We ran r²SCAN on As1 Cl2 F1 (Pnma, no. 62) and found that its E_f is -1.30 eV per atom.
When B1 Ni6 Si2 (P6̄2m, no. 189) is calculated with Meep, on r2SCAN, the wire-grid extinction ratio (ER) at λ = 193 nm is 25.8 dB and the 193 nm transmittance as a wire-grid polarizer is 29 %.